| Compound | Symmetry | System | Method | Volume per atom [Å³ per atom] |
|---|---|---|---|---|
| Hg2BeSeTe2 | I-4m2 | - | PBEsol | 28 |
| TiWCP | P-6m2 | uniaxially strained by +1% along [0001] | PBEsol | 12 |
| Pt7Si4 (platinum silicide) | Imm2 | at 2 GPa | PBEsol | 14 |
| Ba2RuNbO6 (barium ruthenium niobium oxide) | P4/mmm | (110) in-plane biaxial strain of +2.4% | PBE | 14 |
| TaVMoSi6 (tantalum vanadium molybdenum silicide) | P2 | (001) in-plane biaxial strain of -2.4% | PBE | 13 |
| zinc tin nitride (ZnSnN2) | R3m | - | PBE+D3(BJ) | 14 |
| CuNi4GaSe8 (copper nickel gallium selenide) | F-43m | (110) in-plane biaxial strain of -0.75% | PBEsol | 18 |
| Sr3CdNb2O9 (strontium cadmium niobium oxide) | P-3m1 | - | PBE | 14 |